Computed values

r2SCAN gives triclinic Zn2Ge2PAs3 in P1, #1 a longest distance from As to its first shell of neighbours of 2.532 Å.
PET-OMat-S (machine-learned potential) gives tetragonal MgScAg2 in P4/mmm, #123 a bulk modulus of 66 GPa.
r2SCAN predicts that tetragonal CsRbMg2Bi2 in P4mm, #99 has an energy of formation of -0.6 eV/atom.
r2SCAN gives Rb2K2HgP2 in R-3m an elastic constant C13 of 6.87 GPa, an elastic constant C33 of 42.43 GPa, an elastic constant C44 of 5.81 GPa, a Poisson's ratio (Hill average) of 0.286, a longitudinal speed of sound in a polycrystal of 2.959 km/s and a transverse speed of sound in a polycrystal of 1.620 km/s.
r2SCAN predicts that trigonal LaHfSbO6 in P312, #149 has a mean electron mass of 0.55 m_e.
HSE06 predicts that triclinic Cd2Hg2Te3S in P1, #1 has a computed smallest direct gap of 0.713 eV.
SOGGA11 gives orthorhombic Ti5Si in Cmmm, #65 a volume of 17 Å³/atom.
rev-vdW-DF2 predicts that monoclinic MoTaSe4 in C2/m, #12 has an energy of formation of -0.6 eV/atom.
PET-OMat-S (machine-learned potential) gives tetragonal ThFe2Si2 in I4/mmm, #139 (-1.2% uniaxial strain along [100]) a lowest optical phonon at the zone centre (negative if imaginary) of 129.4 cm⁻¹.
SCAN+rVV10 gives NbNi2Al5 in I4/mmm an energy of formation of -0.6 eV/atom.
LDA predicts that orthorhombic TiTaMo5 in Fmm2, #42 has a density of states within about 0.2 eV of the Fermi level of 0.806 states/eV per atom.
PET-OMat-S (machine-learned potential) gives hexagonal Ca2Zn2GeSn in P-6m2, #187 a volume of 23 Å³/atom.